Calculated properties

| formula | space group | theory | energy of formation [eV per atom] |
|---|---|---|---|
| Ni6IrZn2 intermetallic | C2/m | r2SCAN | -0.03 |
| calcium cadmium uranium sulfide (Ca2CdUS6) | R3 | r²SCAN+rVV10 | -1.59 |
| Ce(IO3)2F2 | Pna21 | r2SCAN | -1.59 |
| RbReO2F4 | P-421m | r²SCAN+rVV10 | -2.44 |
| C10H6Cd2Cl4CuN4O4 | C2/c | r²SCAN+rVV10 | -0.49 |
| Co2P5O16 | P2/c | r²SCAN+U | -2.03 |
| calcium ruthenium antimonide (CaRu2Sb2) | I4/mmm | r2SCAN | -0.45 |
| C15H7NO3S | P-1 | r²SCAN+rVV10 | 0.04 |
| Ba2Ag3GaAl4 intermetallic | P-4m2 | r2SCAN | -0.26 |
| MoPt14Zn | P4/mmm | r2SCAN | -0.19 |
| calcium copper fluoride (CaCuF6) | R-3m | r2SCAN | -2.36 |
| silver copper indium sulfide (AgCu2InS4) | I-42m | r2SCAN | -0.38 |